Calculated properties

[PW91] hexagonal nickel(II) selenide, (101̄0) facet, 12.5 Å slab: surface formation energy = 0.7 J/m2